First-principles data

* SiH4 adsorbed on the silicon-terminated (112) face of tetragonal MoSi2 already covered with 7.3 oxygen atoms per square nanometer, cell cross-section 1.24 nm^2: rev-vdW-DF2 (remark: the surface itself rearranges; the layer rearranges into a lower form than its reference; the layer has a lower arrangement that the search missed; may include a further rebuilding of the surface) largest Si-H bond length inside the adsorbate 1.51 angstrom
* SiH3SiH2 adsorbed on Rh(111) precovered with 1.3 acac per nm², 1.57 nm² cell, acac: acetylacetonate: rev-vdW-DF2 largest Si-H bond length inside the adsorbate 1.50 angstrom, silicon–silicon bond length in the adsorbate 2.33 angstrom
* Si2H6 adsorbed on Mo(110) precovered with 1.7 (CH3)3CN per nm², 1.75 nm² cell: rev-vdW-DF2 (remark: an adsorbed state may be short-lived; only a state on top of the layer, and a chemisorbed one may have been missed; it may split as it lands) largest Si-H bond length inside the adsorbate 1.50 angstrom, silicon–silicon bond length in the adsorbate 2.35 angstrom
* SiH3Cl adsorbed on Si-terminated IrSi(011) (axes b < a < c): rev-vdW-DF2 (remark: some starts fell apart, so it may be short-lived) largest Si-H bond length inside the adsorbate 1.49 angstrom, intra-adsorbate Si–Cl bond length 2.11 angstrom
* Si3H8 adsorbed on Si-terminated C54-TiSi2(111) precovered with 10.3 Cl per nm², 1.36 nm² cell: rev-vdW-DF2 (remark: the surface itself rearranges; the layer rearranges into a lower form than its reference; an adsorbed state may be short-lived; it may split as it lands; the layer has a lower arrangement that the search missed; may include a further rebuilding of the surface) largest Si-H bond length inside the adsorbate 1.50 angstrom, silicon–silicon bond length in the adsorbate 2.35 angstrom